| Crystal | Symmetry | Theory | Calculated band gap [eV] |
|---|---|---|---|
| ScGaAlN3 | Imm2 | WC | 1.63 |
| YSc3S4 | Pm-3m, #221 | DFT-LDA | 0.00 |